Crystal & System & Functional & Remark & Result \\
\hline
interstitial H near the interface of nitrided SiO2 on 4H-SiC(11-20) & 3.7 Å into the 4H-SiC from interface 1, bonded to 1 C + 1 Si at charge +1, bonded to 3 Si at charge -1 & HSE06 & one site in one model; this method missed its lab check & A_iso(29Si) of the atom with the highest spin population, q = 0 -162.0 MHz \\
Si vacancy near the interface of nitrided SiO2 on Si(110) & 8.4 Å into the Si from interface 1, at a site bonded to 4 Si & HSE06 & one site in one model; this method missed its lab check & A_iso(29Si) of the atom with the highest spin population, q = -1 -356.0 MHz \\